Computed values

| formula | case | theory | remark | length of its F-Al bond to the surface (before the kick) [Å] | Bader charge of the kicked F (before the kick) [e] | mean Bader charge of the Al bonded to it (before the kick) [e] |
|---|---|---|---|---|---|---|
| reconstructed OH-terminated amorphous Al2O3 surface with 0.9 HF/nm² added | recoil ejection of F from the surface, F knocked outward at 0° to the surface normal, starting 0.72 Å below the highest atom, 1 F-Al bond to the substrate, 1.11 nm² supercell at 0 K | r²SCAN | a learned potential made the glass | 1.66 | -0.86 | 2.48 |